Calculated properties

HSEsol predicts that a (100) film of TiNbO4 (about 13 Å thick ({110} on the underlying tetragonal axes)) (remark: doubtful: this k-mesh is coarse for a metal) has a vacuum work function of 4.83 eV. GGA-PBEsol predicts that the (100) surface of RuNiSi4 [C2/m] (18.6 Å film) has a vacuum work function of 5.04 eV. GGA-PBEsol gives a (0001) film of Pb3Sn (about 11 Å thick) a vacuum work function of 3.96 eV. LAK gives a (110) slab of MgAgAs-type SnAuSc (11.3 Å thick) a vacuum work function of 4.19 eV.